Computed values

Ti4VGe3 [I4/mcm]
functional: DFT-HSE06
density of states within about 0.4 eV of the Fermi level: 0.491 states/eV per atom

Fe₂Pt₅Pd₅ [C2/m], Au dopant on a Pt site (AuPt) (next to 2 Fe, 7 Pd and 3 Pt), substitution level 1/15
functional: DFT-PBEsol
density of states within about 0.4 eV of the Fermi level: 0.964 states/eV per atom
spin polarisation near the Fermi level: -12.19 %
net spin moment of the cell: 26.56 μB
largest spin moment on one atom: 3.252 μB

Ti₂VMo₅ [I4/mmm], neutral vanadium monovacancy (v_V), 32-atom supercell
functional: DFT-r2SCAN
density of states within about 0.4 eV of the Fermi level: 0.959 states/eV per atom

YHfGe [P4/nmm]
functional: DFT-HSE06
density of states within about 0.4 eV of the Fermi level: 0.562 states/eV per atom